First-principles data

crystal & space group & case & theory & remark & result \\
\hline
HfTi3Bi2P2 & P3m1, no. 156 & - & MACE-MPA-0 (machine-learned potential) & - & heat of formation -0.8 eV atom⁻¹ \\
Sc2AuGa3 & P3m1 & neutral Au vacancy, 36-atom cell & r2SCAN & - & average outward displacement of the defect's nearest neighbors -0.081 Å; maximum host-atom displacement 0.162 Å \\
Ca2PdZn7 & C222, no. 21 & yttrium incorporated on the calcium sublattice (Y_Ca), 1 out of 6 & r2SCAN+SOC & doubtful & DOS near EF (about ±0.4 eV) 0.389 states/eV per atom \\
KNaMoO2F4(100) slab & P4/nmm, no. 129 & thickness t = 9.0 Å & r2SCAN & - & surface energy γ 0.3 J/m2 \\
Zr8C4N & R-3m, no. 166 & - & HSE06 & doubtful: the average over energy may be far from the value at the Fermi level itself, and can even change the other way & DOS near EF (about ±0.4 eV) 0.269 states/eV per atom \\
MoPd6Al & P4/mmm, no. 123 & - & rMS-RPBEl & - & DOS near EF (about ±0.4 eV) 0.593 states/eV per atom; spin polarization near the Fermi level 30.66 %; largest on-site spin moment 0.838 μ_B \\
MgCdS2(100) slab & Pna2_1, no. 33 & thickness t = 3.5 Å & LDA & - & ionization potential 6.3 eV \\
MnSbTe & - & freestanding sheet & HSE06 & - & DOS near EF (about ±0.4 eV) 0.390 states/eV per atom; spin polarization near the Fermi level 27.77 %; largest on-site spin moment 3.716 μ_B \\
Ni2Ag2In5Bi(11-20) slab & P3m1, no. 156 & thickness t = 6.8 Å & r2SCAN & - & DOS near EF (about ±0.2 eV) 0.421 states/eV per atom \\
MgTiF6 & R-3 & Sb substituting for Ti, 1 in 4 & LDA & - & total spin magnetic moment of the cell 1 μ_B; largest on-site spin moment 0.649 μ_B \\
WMo2S5Te & - & neutral sulfur vacancy (V_S) (site 2 of 5) in a sheet, supercell size: 27 atoms, reference: pure elements & PBEsol & - & formation enthalpy 3.1 eV \\
ScZn2Ga2 & I4/mmm & (100) surface, 3.9 Å film & WC & doubtful: it includes the strain energy of another functional's geometry & surface energy γ 1.2 J/m2 \\
Cs4MgAs2 & R-3m, no. 166 & - & HSE06 & - & Voigt–Reuss–Hill shear modulus 5.01 GPa; Young's modulus (Voigt–Reuss–Hill average) 13.13 GPa; elastic stiffness coefficient c11 19.63 GPa; elastic stiffness coefficient c12 7.78 GPa; elastic stiffness coefficient c13 5.52 GPa; elastic stiffness coefficient c33 27.01 GPa \\
MnRhSb & F-43m, no. 216 & indium incorporated on the antimony sublattice (In_Sb), 1 out of 8 & r2SCAN & - & DOS near EF (about ±0.4 eV) 0.598 states/eV per atom; spin polarization near the Fermi level -1.77 %; total spin magnetic moment of the cell 30.35 μ_B; largest on-site spin moment 4.160 μ_B \\
WS3 & Pm-3m, no. 221 & - & PBEsol & - & bulk modulus B 103 GPa \\
ScZrIn(100) slab & I4mm, no. 107 & thickness t = 6.6 Å & HSE06 & - & work function 3.3 eV \\
PdPt2Si2 & P4/mbm, no. 127 & - & WC & doubtful: it includes the strain energy of another functional's geometry & heat of formation -0.5 eV atom⁻¹ \\
NbMo2 & P-3m1, no. 164 & - & r2SCAN & - & volume per atom 16 Å³/atom \\
ZrCu4Al8 & Immm, no. 71 & neutral carbon interstitial defect (C_i), supercell size: 26 atoms, reference: pure elements & BEEF-vdW & doubtful: it includes the strain energy of another functional's geometry & formation enthalpy 0.9 eV \\
ScGe2 & C2/c, no. 15 & neutral scandium vacancy (V_Sc), 48-atom supercell, Ge-rich conditions & MACE-MPA-0 (machine-learned potential) & - & formation enthalpy 1.4 eV \\
MoMn2Al(110) slab & Fm-3m, no. 225 & thickness t = 4.1 Å & PBEsol+SOC & doubtful & DOS near EF (about ±0.2 eV) 1.093 states/eV per atom; largest on-site spin moment 3.055 μ_B; maximum magnitude of the site-projected orbital moment 0.017 μ_B \\
SrVZnF6 & P312 & neutral F vacancy, 27-atom cell, from the pure elements & r2SCAN & - & formation enthalpy 5.6 eV \\
Nb3SnS6 & P6_322, no. 182 & vanadium incorporated on the niobium sublattice (site 2 of 2), 1 out of 12 & GFN1-xTB (tight binding) & - & DOS near EF (about ±0.4 eV) 0.832 states/eV per atom \\
In2AlBSb4 & Amm2 & - & r2SCAN & - & volume per atom 29 Å³/atom \\
ZrTiAg & P4/nmm, no. 129 & - & r2SCAN+D3(BJ)-ATM & - & volume per atom 19 Å³/atom \\
alpha-SnO & P4/nmm, no. 129 & molybdenum incorporated on the tin sublattice (Mo_Sn), 1 out of 16 & rVV10 & doubtful: differences from other cells or methods may come from unequal k-meshes, smearings or other settings & largest on-site spin moment 1.980 μ_B \\
Hf3GeO8 & P2/m, no. 10 & neutral hydrogen interstitial defect (H_i), supercell size: 24 atoms, reference: pure elements & r2SCAN & - & formation enthalpy 1.6 eV \\
Ca2Ni3GaGe4 & P-4m2, no. 115 & neutral nickel vacancy (V_Ni) (5-fold site), supercell size: 30 atoms, reference: pure elements & PBEsol & - & formation enthalpy 1.1 eV \\
Hf4Co7Ge6 & Im-3m, no. 229 & arsenic incorporated on the cobalt sublattice (As_Co) (6-fold site), 1 out of 14 & r2SCAN & - & DOS near EF (about ±0.4 eV) 0.510 states/eV per atom; spin polarization near the Fermi level -13.84 %; total spin magnetic moment of the cell 16.77 μ_B; largest on-site spin moment 1.384 μ_B \\
ScZr8 & P6/mmm & - & PET-MAD-S 1.6 (machine-learned potential) & - & heat of formation 0.0 eV atom⁻¹ \\
Sn4S5Te3 & P3m1 & Sb substituting for S (site 4 of 5), 1 in 15 & mBEEF & - & DOS near EF (about ±0.4 eV) 0.333 states/eV per atom \\
C15 YbFe2 & Fd-3m, no. 227 & neutral hydrogen interstitial defect (H_i), 24 atoms/cell & PBEsol & - & spin polarization near the Fermi level -31.01 %; total spin magnetic moment of the cell 23.95 μ_B; largest on-site spin moment 1.610 μ_B \\